First-principles data

We ran the study of adsorption in HSE06 (starting from r2SCAN's structures) on the (111̄) face of mercury oxide (HgO₂) (#12) and found that its HSE06-calculated hydrogen adsorption energy ΔE_H is -1.94 eV.
We ran r²SCAN on barium cobalt fluoride (Ba₂CoF₆) (#139) and found that its maximum atomic magnetic moment μ_max is 2.53 μ_B, its μ_0M_s is 0.00 T and its energy change from FM to the most stable non-FM ordering is -57 meV per magnetic atom.
When Pd₅Au₅In₂ intermetallic (#12) is calculated with r²SCAN, the magnetization M is 0.00 μB per atom.
We ran r2SCAN+rVV10 on Al₅Sb₃Te₃(110) (#8) (remark: may be polar) and found that its E_surf is 0.70 J m-2.
When the (213̄1) face of calcium ruthenium oxide (Ca₄RuO₆) (#167) is calculated with r²SCAN, the E_surf is 1.26 J m-2.
We ran r²SCAN on double perovskite Ca₂MgWO₆(101̄) and found that its E_surf is 1.29 J m-2.
When magnesium mercury sulfide (Mg₄HgS₅) (#82) is calculated with r²SCAN, the magnetization M is 0.00 μB per atom.
We ran RPBE on the (101) face of SrPtBi₂ intermetallic (#129) and found that its E_ads(H) from RPBE is -0.112 eV, its *CO adsorption energy ΔE from RPBE is -0.85 eV and its relative adsorption energy Ead(H) − Ead(CO) at the RPBE level is 0.74 eV.
When the point defect V(Ag) (q = 0) in Ag₂MgGeSe₄ (#82) (Ag-rich) is calculated with r²SCAN, the E_form is 0.84 eV.
We ran r2SCAN+rVV10 on zirconium ruthenium hydride (ZrRuH₃) (#63) and found that its volume is 8.7 Å³ per atom.
When the (110) face of bismuth oxide (BiO₂) (#15) is calculated with HSE06, as a correction to r2SCAN+rVV10, the ionization energy (HSE06) is 6.21 eV and the HSE06 electron affinity of the most stable surface is 3.62 eV.
We ran r²SCAN on ZrV₂Al₄ intermetallic (#139) and found that its magnetization M is 0.00 μB per atom.
When V₆Cr₃Mn intermetallic (#11) is calculated with r²SCAN, the volume is 12.7 Å³ per atom.
When the (001) face of Ba₂PtAu intermetallic (#38) is calculated with r²SCAN (remark: on the second side of (001), next to Ba and Pt), the r2SCAN activation energy for dissociation of adsorbed N₂ is 2.51 eV, the r2SCAN E_act for surface dissociation of N₂ (gas-phase initial state) is 2.34 eV, the DFT-r2SCAN energy of side-by-side N₂ dissociation products is 1.38 eV and the r²SCAN transition state energy for dissociative chemisorption of N₂ is 2.336 eV.
When Hg₄TeSeS₂ (#82) is calculated with r2SCAN+rVV10, the calculated density is 7.80 g/cc, the signed distance to the hull of all other phases (positive above) is 39 meV atom⁻¹, the atomization energy per atom is 1.96 eV per atom and the density of states at the Fermi energy is 0.01 per eV per atom.
When the (30-31) surface of LaRu3B2 (P6/mmm) is calculated with r²SCAN, the work function is 3.26 eV.